Calculated properties

DFT (LDA) gives CaMg$_5$ZnCu (Imm2, orthorhombic) (remark: doubtful: the cell and its end members may not have kept one structure) an energy of mixing from CaMg5Cu2 and CaMg5Zn2 in the Immm structure of 5.739 meV/atom.